DFT results

Within r2SCAN+rVV10, Sn2ZrS4Te2 (#164) (under uniaxial strain of -1.5% in the [11-20] direction) is found to have an a-axis lattice constant of 3.794 angstrom, a lattice constant c of 18.86 angstrom, a theoretical density of 5.080 g/cc, a mean nearest-neighbour (NN) spacing of 2.661 angstrom, a shortest S–neighbor distance in the first coordination shell of 2.587 angstrom and a d_max from S to its first coordination shell of 2.627 angstrom.